DFT results

B3LYP-D4/C-PCM with 12 explicit outer waters gives aqueous [NbF6(H2O)]⁻ (capped trigonal prismatic, singlet) a mean Nb–F bond distance of 1.949 Å, a d_avg(Nb–OH₂) of 2.223 Å, a number of H-bonds donated by the solute to the outer waters of 2 and a number of hydrogen bonds accepted from outer-sphere water molecules of 5. B3LYP-D4/C-PCM with 12 explicit outer waters gives [NbOF2(OH)3]²⁻ dissolved in water (octahedral, singlet) a mean Nb–F bond distance of 2.138 Å, a d_avg(Nb=O) of 1.755 Å, a d_avg(Nb–OH) of 2.010 Å, a number of H-bonds donated by the solute to the outer waters of 3 and a number of hydrogen bonds accepted from outer-sphere water molecules of 9.